Simulation summary

| Formula | Space group | Method | Absorption cross section per unit volume of a small sphere in water from 400 to 700 nm [μm²/μm³] | Absorption cross section per unit volume of a small sphere in water from 700 to 1350 nm [μm²/μm³] |
|---|---|---|---|---|
| TaVRh2 | P4/mmm | DFT-r2SCAN | 9.5 | 4.2 |
| GaTa₄GeC₂ | P6̄m2, #187 | DFT-r2SCAN | 14 | 5.0 |
| Al₄Au₃Sr | P4/mmm, #123 | DFT-r2SCAN | 26 | 3.3 |
| BiSn₃Pt₄Sr₂ | P4̄m2, #115 | DFT-r2SCAN | 29 | 5.0 |